Computed values

| Compound | Symmetry | Case | Functional | Result |
|---|---|---|---|---|
| Lu2ScAlO6 | C2/m | [010] axis strained uniaxially by -1.5% | r²SCAN | longest Lu bond length in the first coordination shell 2.263 Å; strain averaged over the two transverse directions 0.353 % |
| Lu6Se5 | C2/m | +1.6% biaxial strain in the (001) plane | r²SCAN | longest Lu bond length in the first coordination shell 2.936 Å; ε_⊥ (normal to the (001) plane) -1.585 % |